When Bi1 Br3 Ga1 La2 in P4/mmm is calculated with DFT-PBE (remark: doubtful: the cell and its end members may not have kept one structure), the energy relative to the composition-weighted average of La₃GaBr₃ and Bi₃GaBr₃ in their Pm3̄m forms is 26.62 meV atom⁻¹.